Al5 As2 Ga1 N1 P3 in Pm / HSE06 (remark: doubtful: it includes the strain energy of another functional's geometry) / mixing energy relative to Ga6NP3As2 and Al6NP3As2 in the Pm structure 16.38 meV/atom